Simulation summary

| Crystal | System | Functional | Remark | Result |
|---|---|---|---|---|
| Al on Si's site with added H near the interface of nitrided SiO2 on the polar faces of 4H-SiC | 0.5 Å into the 4H-SiC from interface 1, the Si face, (0001), of 4H-SiC against nitrided SiO2 | HSE06 | one site in one model; not checked against measurements | hydrogen binding energy (positive when bound, relative to the free atom) for a charge-conserving reaction at q = -1 1.81 eV; energy gain on capture of a neutral H atom from vacuum (Fermi level at the 4H-SiC conduction-band minimum, positive if exothermic) 3.21 eV |
| Fe on Ga's site with added H near the interface of amorphous SiO2 on amorphous InGaZnO4 (model 2) | 4.1 Å into the amorphous InGaZnO4 from interface 1 | HISS | one site in one model; includes a wider rearrangement of the stack; an unsure charge correction; not checked against measurements | hydrogen binding energy (positive when bound, relative to the free atom) for a charge-conserving reaction at q = +2 5.04 eV; hydrogen binding energy (positive when bound, relative to the free atom) for a charge-conserving reaction at q = +1 5.15 eV; binding energy of H relative to a free H atom (positive if bound), Fermi level at the VBM of amorphous InGaZnO4 5.04 eV; binding energy of H relative to a free H atom (positive if bound), Fermi level at midgap of amorphous InGaZnO4 4.28 eV |
| Ga vacancy-H complex in the near-interface region of Al$_{2}$O$_{3}$ on (0001) GaN | Al$_{2}$O$_{3}$/GaN interface 1, gallium-polar (0001) orientation of the GaN, 0.8 Å into the GaN | HISS | one site in one model; a broken-symmetry spin state; not checked against measurements | hydrogen binding energy (positive when bound, relative to the free atom) for a charge-conserving reaction at q = 0 4.91 eV |